Crystal, Symmetry, System, Theory, Remark, Result
monoclinic ZrO2, P21/c, "Cr on Zr's site, net spin 2 μB at charge 0 and 3 μB at charge -1", HSE06, such energies were too low in their lab check, "E_em for electron capture at q = 0 (vertical, if radiative) 2.42 eV; optical ionization energy (vertical) for electron detrapping from charge -1 4.84 eV"
N on O's site in amorphous InGaZnO4 (cooled at 270 K/ps), -, "at an O site originally bonded to Ga at 1.84 Å, Zn at 2.05 Å, In at 2.14 Å, Zn at 2.18 Å, Fermi level at the conduction band minimum, against ½N2 and ½O2", r²SCAN, "a learned potential made the glass; not checked against measurements, and a related check on crystals missed; a single hole may be bound too weakly; one site in one model", formation energy in charge state 0 4.77 eV
one Zn atom on a free-standing pristine MoSe2 monolayer with the trigonal prismatic 1H structure, -, -, RPBE on r²SCAN+rVV10 geometries, the same calculation in r2SCAN+rVV10 missed its lab check, E_sheet + E_free atom − E_sheet+atom at the most stable site -0.14 eV; saddle-point energy for permeation relative to the free atom 4.16 eV
gas-phase electron-impact dissociative ionization CF3COF + e⁻ → F⁺ + CF2CFO + 2e⁻, -, parent molecule: trifluoroacetyl fluoride, r²SCAN-D4//ωB97X-D3(BJ), -, thermochemical threshold E_th(0 K) 22.24 eV
"initially bare Ag(100), after adsorbing 3.0 Cl per nm²", -, 1.33 nm² cell, r²SCAN+rVV10, -, "mean Bader charge of added Cl bonded to 4 Ag -0.55 e; r(Cl-Ag), average bond length for added Cl atoms bonded to 4 Ag 2.714 Å"
surface reaction CH3NC(ads) + O(ads) → CH2NC(ads) + OH(ads) on Cu(111), -, -, rev-vdW-DF2, this method missed its lab check, activation energy relative to the separately adsorbed reactants 0.57 eV
H-terminated Si(110) except at the reaction site, -, "reaction Cl* + H* → HCl(g) (recombinative desorption) at two top atoms that surface each other across a trough (Si-Cl and Si-H), surface supercell of 1.25 nm²", r²SCAN+rVV10, -, "ZPE contribution to the activation energy -0.13 eV; ZPE correction to the reaction energy, with separated products as the final state -0.08 eV"
ZnO, -, "Mn atom occupying a Zn lattice site (MnZn), lowest-energy configuration for each charge state", HSE06, not checked against measurements, charge-state transition level (+/0) referenced to the VBM 1.10 eV; pressure coefficient of ε(+1/0) − E_V 5 meV/GPa; d[E_C − ε(+1/0)]/dP 12 meV/GPa
"In-Ga-Zn oxide (amorphous, 5:1:6 metal atomic ratio)", -, "Zn atom (with a share of the trapped electrons; neighbours O at 2.00, 2.24 and 2.26 Å; H at 1.67 Å; nearest metal Zn at 2.46 Å; 1.67 Å from the defect) at an O vacancy holding one H (charge -1; as H on metal; the missing O was bonded to 1 In and 3 Zn; nearest metals Zn at 1.6 Å, Zn at 1.8 Å, In at 2.0 Å, Zn at 2.2 Å and Zn at 3.1 Å)", LAK on r²SCAN geometries, "such values missed their lab check; a learned potential made the glass; it may ionize in a larger cell; metals trap two of the electrons, and in HSE06 such forms are almost never as stable as charge +1", ⁶⁷Zn NQCC (C_Q) 10.9 MHz; asymmetry parameter of the nuclear quadrupole interaction 0.56
tetragonal (P42/nmc) ZrO2 with Cd on 3.12% of the cation sites and compensating vacancies on 1.56% of the O sites, -, "stress-free, one quasi-random Zr31CdO63 cell", r²SCAN+rVV10, -, unit-cell volume per cation site 33.62 Å³
"a C dangling bond (backed by three C, a C on a Si site of the top layer) with added OH near the interface of SiO2 on the polar faces of 4H-SiC (model 4)", -, "1.1 Å into the 4H-SiC from interface 1, the Si face, (0001), of 4H-SiC against SiO2", HISS, "one site in one model; the site was built around H, so may be tight; a lower structure may be missing; not checked against measurements", E_b (positive if bound) relative to an isolated OH radical at fixed charge 0 3.71 eV; binding energy (positive if bound) relative to a free OH radical (Fermi level at the VBM of 4H-SiC) 2.05 eV; binding energy (positive if bound) relative to a free OH radical (Fermi level at mid-gap of 4H-SiC) 3.71 eV; binding energy (positive if bound) relative to a free OH radical (Fermi level at the CBM of 4H-SiC) 3.71 eV
"bare, unpassivated (0001) surface of the α polymorph of Al2O3", -, "Al atom (in C4H10AlO; bonded to O and C, and to 3 O of the surface) of reacted AlMe2(OiPr) (split into C4H10AlO (on Al and O) and CH3 (on Al)), θ = 0.73 nm⁻²", r²SCAN+rVV10, other products may be lower, Al-O bond distance 1.90 Å; Al-C bond distance 2.11 Å; shortest Al–O_surf bond distance 1.84 Å; Al-O bond length to surface (max) 1.92 Å; height relative to the topmost heavy atom of the surface before adsorption 1.1 Å
bare m-WO3(001) surface, -, "ordered monolayer of the amine C8H19N (R-NH2 → RNH2*, R = octyl), surface density 3.69 molecules per nm², 2 in each cell", rev-vdW-DF2, -, count of tail torsion angles in the gauche state 0 per cell; mean molecule–substrate bond count 1 per molecule; mean bonding distance between nitrogen in the molecule and tungsten in the surface 2.34 Å
adsorbed NH on the Al/Rh-terminated (110) surface of RhAl, -, A = 1.01 nm², rev-vdW-DF2, "not checked against measurements; the surface itself rearranges; may be far too high, as forms that rebuild the surface were set aside", "average formation energy per adsorbate at a coverage of 13.8 nm⁻², relative to gas-phase NH3 and H2 0.45 eV"
amorphous SiO2 with 4.1 OH/nm², -, "reaction O-H* + HfCpCl3 → O-Hf(C5H5)Cl2* + HCl (HfCpCl3 = trichloro(cyclopentadienyl)hafnium) at a full inhibitor layer of bis(dimethylamino)dimethylsilane (bound by SiMe2(NMe2)2 + H* → SiC4H12N* + C2H7N; 2.1 per nm²), less one molecule per cell,, at a gas pressure of 10 Pa, in a 1.45 nm² simulation cell", transition-state theory on rev-vdW-DF2//r²SCAN+rVV10, not checked against measurements; one patch of a glass that a learned potential made; the reference layer relaxed to a lower form; the slab has a lower form; with estimated vibrations, "Arrhenius activation energy of the surface reaction starting from the adsorbed state at 250 °C 0.66 eV; log10 of the rate constant from the adsorbed state in s⁻¹ at 250 °C 6.2; base-10 logarithm of the reverse rate coefficient in s⁻¹ at 250 °C 8.4; Arrhenius desorption energy E_des of the gaseous product, T = 250 °C 0.21 eV; decadic logarithm of the rate constant for release of the gaseous product from the surface in s⁻¹ at 250 °C 12.4; log10 of the reactive uptake coefficient at 250 °C -6.2"
"In-Ga-Zn oxide (amorphous, 4:2:3 metal atomic ratio)", -, "O atom (bonded to 1 In and 3 Zn; 3.25 Å from the defect) at interstitial H (charge -1; as a hydroxyl; nearest metals Zn at 2.4 Å, Ga at 2.5 Å, Zn at 3.0 Å, In at 3.2 Å and Ga at 3.3 Å)", r²SCAN, "not checked against measurements; a learned potential made the glass; it may ionize in a larger cell; metals trap two of the electrons, and in HSE06 such forms are almost never as stable as charge +1; includes a lasting rearrangement of the glass; without the cell's charged background, about 0.2 eV higher per unit of positive charge; with the core hole its sign may differ", "ΔE_B(O 1s, initial state) with respect to the pristine-film O average -0.36 eV; initial-state oxygen 1s core-electron binding energy minus that of the same atom without the defect -0.50 eV"